DFT results

| Formula | Space group | Method | Remark | Energy relative to the composition-weighted average of FeGe and FePb in their P6/mmm forms [meV per atom] |
|---|---|---|---|---|
| Fe3PbGe2 | P6/mmm | DFT (PBEsol) | doubtful: the cell and its end members may not have kept one structure | 9.962 |